DFT results

## H2 P1 Rb2 (Cm)
r²SCAN results
crystal density: 2.51 g/cc
E_coh: 2.26 eV/atom

## Ac2 Rb2 S3 Se1 (Pm)
r2SCAN+rVV10 results
crystal density: 4.98 g/cc
E_compound − E_competing phases: 3 meV per atom
E_coh: 4.82 eV/atom

## La1 S1 Sb1 (P4/nmm)
r²SCAN results
crystal density: 6.08 g/cc
E_compound − E_competing phases: -82 meV per atom
E_coh: 4.97 eV/atom
density of states at the Fermi level: 0.09 per eV per atom

## Zr3Pd4Bi4 (P-43m)
GGA-PBE results
crystal density: 9.33 g/cc
E_compound − E_competing phases: 40 meV per atom
E_coh: 4.46 eV/atom

## Heusler HoPd2Sb
r²SCAN results
crystal density: 10.81 g/cc
density of states at the Fermi level: 0.29 per eV per atom

## antiperovskite Sc3InN
GGA-PBE results
crystal density: 4.90 g/cc
E_compound − E_competing phases: -130 meV per atom
E_coh: 5.11 eV/atom
density of states at the Fermi level: 0.49 per eV per atom

## B1 La1 Ni4 (P6/mmm)
GGA-PBE results
crystal density: 8.06 g/cc
E_compound − E_competing phases: -15 meV per atom
E_coh: 5.33 eV/atom
density of states at the Fermi level: 0.43 per eV per atom

## K2 Pt1 S1 (P-3m1)
r²SCAN results
crystal density: 4.45 g/cc
E_coh: 3.34 eV/atom